Simulation summary

We ran SevenNet-l3i5 (machine-learned potential) on Ruddlesden–Popper Li₂SrTa₂O₇ (I4/mmm) (biaxial ε_∥ = -1.2%, (001) plane) and found that its frequency of the lowest Γ-point optical mode (negative values denote imaginary frequencies) is 75.20 cm-1.

When Ti₄MoAl₃ (Cm) is calculated with r2SCAN meta-GGA, the formation energy from the elements is -0.3 eV/atom.

When B₂NP (P4̄m2) is calculated with PBEsol+D3, the atomic volume is 9 A^3/atom.

When MoSiC₂ (P3m1) is calculated with GGA-PBE, the formation energy from the elements is 0.2 eV/atom.

We ran revPBE on Sc₅InAlN₇ (Cm) and found that its computed energy band gap is 0.8 eV.

When Cu2InAlO4 (P-6m2) (-1% uniaxial strain along [0001]) is calculated with GGA-PBEsol, the strain-induced change in total energy is 1.364 meV/atom and the tension-positive uniaxial stress is -3.661 GPa.

When cubic ZrO2 (Fm-3m) is calculated with HSE06 hybrid DFT, the computed energy band gap is 5.0 eV. Experimentally, it has a band gap of 5.8 eV (cubic fluorite, indirect).

When Cd2SSe (P3m1) (+3% biaxial strain in the (11-20) plane) is calculated with GGA-PBEsol, the frequency of the lowest Γ-point optical mode (negative values denote imaginary frequencies) is 40.83 cm-1.

When DyMn₃CoC (P6/mmm) is calculated with GGA-PBE, the atomic volume is 13 A^3/atom.

When MgFeMo2O8 (C2/m) is calculated with PBE+U, the atomic volume is 14 A^3/atom.

We ran GGA-PBE on TiNbO₄ (I4̄m2) ([100] axis strained uniaxially by -0.75%) and found that its magnetic moment is 0.1 Bohr magnetons per atom.

When InGa₃As₂Sb₂ (Cmm2) (biaxial ε_∥ = -1%, (001) plane) is calculated with SevenNet-0 (machine-learned potential) (remark: without LO-TO splitting), the maximum zone-center phonon frequency (no LO-TO splitting) is 198 cm-1.

We ran r2SCAN meta-GGA on O3-sodium chromite (R3̄m) (using the NaNiO₂ cell parameters) and found that its magnetic moment is 0.8 Bohr magnetons per atom.

We ran GGA-PBEsol on zirconium orthosilicate (ZrSiO₄) (I4₁/amd) (biaxial ε_∥ = -0.75%, (001) plane) and found that its hole effective mass m_h* harmonically averaged over directions is 2.198 m₀, its strain-induced change in total energy is 1.662 meV/atom and its direction-averaged in-plane stress σ_ip (positive for tension) is -2.932 GPa.

We ran GGA-PBEsol on AgGaTe2 (Aem2) and found that its formation energy from the elements is -0.2 eV/atom. Measurements on AgGaTe2 (I-42d) find a formation enthalpy of -140.2 kJ/mol, or -0.3633 eV/atom.

We ran GGA-PBEsol on D022 TaAl3 (I4/mmm) and found that its electronic DOS in a window of about ±0.2 eV centered on the Fermi energy is 0.157 states/eV per atom and its average electron speed at the Fermi level is 3.501 10⁵ m/s.

When tantala (Ta₂O₅) (Cmmm) (biaxial ε_∥ = +1.6%, (001) plane) is calculated with PET-OMAD-S (machine-learned potential) (remark: without LO-TO splitting), the maximum zone-center phonon frequency (no LO-TO splitting) is 765 cm-1.

We ran GGA-PBEsol on NaAuTe (P63/mmc) and found that its formation energy from the elements is -0.5 eV/atom.

When a sheet of ZnBi2Te4 (+2.4% biaxial strain in its plane) is calculated with HSE06@PBE, the IP is 5.4 eV.

When GeSb2Te4 (I-4m2) (at 1 GPa) is calculated with WC, the atomic volume is 31 A^3/atom.

When ZrVN₂ (Pmmn) (using the ZrTiN₂ cell parameters) is calculated with GGA-PBE, the computed energy band gap is 0.0 eV.

When Ge₆SSe₃Te₂ (C2/m) (at p = 1.5 GPa) is calculated with r2SCAN meta-GGA, the cell length a is 17.47 Å, the cell length b is 4.006 Å, the unit-cell edge length c is 8.007 Å, the ρ is 5.854 g/cm³, the nearest-neighbor distance averaged over all atoms is 2.767 Å and the minimum first-shell distance around Te is 2.849 Å.

We ran r2SCAN meta-GGA on MnMg₂In (Fm3̄m) and found that its elastic stiffness coefficient c12 is 46.90 GPa, its elastic stiffness coefficient c44 is 41.86 GPa, its highest spin magnetic moment among all atomic sites is 4.041 μ_B and its Poisson's ratio (Hill) is 0.342.

We ran SevenNet-l3i5 (machine-learned potential) on CdInScO₄ (R3m) and found that its formation energy from the elements is -2.1 eV/atom.